Calculations on a wurtzite-phase Zn$_{0.67}$Mg$_{0.33}$O (0001) layer between two grounded Ti-terminated TiC (111) contacts (8 cation planes thick, ordered alloy with zigzag chains of the rarer cation, rock-salt TiC strained to fit the film, single domain, at the interface that the polarization points away from) with r²SCAN+rVV10 (remark: not checked against measurements; the electrode is strained by up to 6.1%; an interface reacted) yield an areal density of contacts between magnesium in the film and titanium in the electrode of 11.0 per nm², a shortest distance from a film magnesium atom to an electrode titanium atom of 3.27 Å and an average Mg(film)–Ti(electrode) contact distance of 3.27 Å.